* L10 VIr [P4/mmm], Rh(Ir), 1 out of 16: HSE03 (remark: doubtful: the cells may differ in a second way, such as a distortion that only some of them made, so their differences needn't come from the stated change) density of states within about 0.4 eV of the Fermi energy 0.704 states/eV per atom
* orthorhombic BeSiN2, Ir(Be), 1 out of 8: MS1 cell spin magnetic moment 3 μ_B, maximum local spin moment 1.712 μ_B
* cubic Ba3Ru4Ga4 [I-43m]: DFT (PBEsol) bulk elastic modulus 76 GPa
* MgPSe3, Si(P) in a sheet, doped with 12.5% silicon: DFT (PBEsol) (remark: doubtful) work function φ 6.1 eV
* tetragonal ordered Zr0.8Ti0.2In [P4/mmm]: DFT (PBEsol) bulk elastic modulus 105 GPa
* tetragonal Zr3RuRh2 [P4/mmm], Mn(Ru), 1 out of 4: r2SCAN meta-GGA cell length a 3.262 angstrom, unit cell dimension c 9.821 angstrom, ⟨d⟩ from the doped site to its 8 NNs 2.796 angstrom, change in average atomic volume -0.619 %
* trigonal TaMo3Se7Te [P3m1], P(Te), 1 out of 4: DFT-LDA (remark: doubtful: it includes the strain energy of another functional's geometry) energy of substitution 0.3 eV
* trigonal In2Al6AsSb7 [P3m1], Pb(In) (next to 3 As and 1 Sb), 1 out of 6: HSE06 hybrid DFT (remark: doubtful: it includes the strain energy of another functional's geometry) energy of substitution 1.3 eV